First-principles data

aqueous cleavage of the Si-N bond of SiF3-NHSiH3 (a cluster model of silicon nitride) by water (helped by NH4⁺), 3 further explicit waters, etchant at 1 mol/L, associative path by LC-ωPBE-D3(BJ)/SMD//B3LYP-D4 (remark: this method missed its lab check; no saddle was found, so a constrained structure stands in for it) → ΔG(isolated reactants → Si–N cleavage TS4) at 25 °C 5.3 kJ mol⁻¹
OH-terminated amorphous SiO2 (4.1 OH nm⁻²), reaction O-H* + Ru(EtCp)2 → O-Ru(EtCp)* + EtCpH (Ru(EtCp)2 = bis(ethylcyclopentadienyl)ruthenium) at a full inhibitor layer of dichlorodimethylsilane (bound by SiMe2Cl2 + H* → SiC2H6Cl* + HCl; 2.8 per nm²), 1.45 nm² cell, gas at 10 Pa by transition-state theory on ωB97M-V//r2SCAN+rVV10 (remark: not checked against measurements; one patch of a glass that a learned potential made; the slab has a lower form; with estimated vibrations) → kB T² d ln k/dT for the reaction from the adsorbed state at 250 °C 2.47 eV, base-10 logarithm of the unimolecular rate constant from the adsorbed state in s⁻¹ at 250 °C -12.8, log10(k_rev/s⁻¹) at 250 °C 8.9, kB T² d ln k_des/dT for the gaseous product at 250 °C 0.65 eV, log10 of the first-order rate constant for desorption of the gaseous product in s⁻¹ at 250 °C 11.4, base-10 logarithm of the reactive sticking coefficient, 250 °C -25.0
a-InGaZnO4, In atom (with a share of the trapped electrons; neighbours O at 2.11, 2.27, 2.32, 2.40 and 2.44 Å; nearest metal Ga at 2.65 Å; 2.29 Å from the defect) at an O vacancy holding one H (charge -1; as H on metal; the missing O was bonded to 3 In and 1 Ga; nearest metals Ga at 2.0 Å, Ga at 2.2 Å, In at 2.3 Å, In at 2.3 Å and In at 2.9 Å) by LAK on r2SCAN geometries (remark: such values missed their lab check, which had only other elements; a learned potential made the glass; metals trap two of the electrons, and in HSE06 such forms are almost never as stable as charge +1; includes a lasting rearrangement of the glass) → C_Q (e²qQ/h) of ¹¹⁵In -371 MHz, electric-field-gradient (EFG) asymmetry η 0.13
elementary step CH3CH2CH2* → CH3CHCH2* + H* on the Al-terminated (110) surface of γ-TiAl by rev-vdW-DF2 (remark: this method missed its lab check) → forward activation barrier from the adsorbed reactant 0.90 eV